Computed values

- α-cristobalite SiO2(101) with a single-silanol density of 4.9 nm⁻², reaction B-O-H* + AlMe3 → B-O-AlMe2* + CH4 (next cycle's ligand exchange; following O-H* + BCl3 → O-BCl2* + HCl and then O-BCl2* + H2O → O-BCl(OH)* + HCl and then O-BCl(OH)* + H2O → O-B(OH)2* + HCl; the grafted B is bonded to one O of the surface), 1.63 nm² surface cell: HSE06-D3(BJ)//r2SCAN+rVV10 (remark: r2SCAN+rVV10 missed its lab check on barriers; other bonds change too) reverse barrier (from the adsorbed products) 2.39 eV
- H-terminated Si(110) (one H per surface Si atom), etch step (*Si)(*SiH)2Si• + IF5(g) → (*Si)(*SiH)2SiF + IF4(g) (the dangling bond taking F from IF5), 1.25 nm² supercell: rev-vdW-DF2//r2SCAN+rVV10 (remark: r2SCAN+rVV10 missed its lab check on barriers; a state is metallic, and so sensitive to the k-mesh; semilocal DFT tends to lower or remove radicals' barriers) reverse barrier (from the adsorbed products) 2.28 eV, overall barrier (largest rise from any state to a later one, desorption included) 0.75 eV